At the BEEF-vdW level, Na2MoOF5 (I4mm) (remark: without LO-TO splitting) shows a highest zone-center phonon frequency of 924 cm-1.
At the SOGGA level, rhombohedral CsGeCl3 (R3m) shows a volume of 29 Å³/atom.
According to LDA, Pt2Ta (I4/mmm, tetragonal) has a calculated band gap of 0.0 eV.
In the lab, MnNi3 (Pm-3m) shows an ordered moment of 3.2 μB (for Mn, ordered alloy). According to LDA (VWN), L12 MnNi3 (Pm-3m, cubic) has a density of states within about 0.2 eV of the Fermi level of 1.287 states/eV per atom, a mean Fermi velocity of 2.177 10⁵ m/s, a spin polarisation near the Fermi level of 15.66 % and a largest spin moment on one atom of 2.962 μB.
At the GW (G0W0 from r2SCAN) level, In7AlP8 (F-43m) shows a calculated smallest direct gap of 1.624 eV.
At the SG4 level, NbTi6V2Zn3 (Cmmm, orthorhombic) shows a calculated band gap of 0.0 eV.
According to HSE06, CuPbSr (I41md, tetragonal) has a formation energy of -0.3 eV/atom.
At the r2SCAN level, MoN6Nb2Zr3 (P-6m2, hexagonal) shows a volume of 11 Å³/atom.
At the EAM (force field) level, CuPt2Ti (I4/mmm, tetragonal) shows a shear modulus (Hill average) of 58.81 GPa, a Young's modulus (Hill average) of 161.2 GPa, an elastic constant C11 of 244.9 GPa, an elastic constant C12 of 184.5 GPa, an elastic constant C13 of 186.4 GPa and an elastic constant C33 of 264.7 GPa.
According to WC, AgLaNiZn (R3m, rhombohedral) has a volume of 20 Å³/atom.
At the SevenNet-0 (machine-learned potential) level, LaNiSb2 (P4/nmm) (+1% biaxial strain in the (110) plane) shows an energy relative to the unstrained cell of 1.515 meV/atom and a mean in-plane stress, positive in tension of 0.983 GPa.
According to rVV10, In4SSe3 (R3m, rhombohedral) (-1% biaxial strain in the (0001) plane) has a volume of 29 Å³/atom.
According to HSE06, Al3As3GaSb (P3m1, trigonal) (+1.2% biaxial strain in the (0001) plane) has a lattice constant a of 4.142 Å, a lattice constant c of 13.43 Å, a density of 4.138 g/cm³, a mean distance to the nearest neighbour of 2.495 Å, a shortest distance from Sb to its first shell of neighbours of 2.599 Å and a longest distance from Sb to its first shell of neighbours of 2.666 Å.
At the r2SCAN level, RbNaZn2Sb2 (P-3m1) shows a hole mass (harmonic mean over directions) of 0.137 m_e.
According to r2SCAN+SOC, CaIrLa2 (R3m, rhombohedral) (at 4 GPa) has a density of states within about 0.2 eV of the Fermi level of 1.070 states/eV per atom and a mean Fermi velocity of 2.880 10⁵ m/s.
According to r2SCAN, Ti2CO (R3m) has a density of states within about 0.2 eV of the Fermi level of 0.188 states/eV per atom and a mean Fermi velocity of 2.820 10⁵ m/s.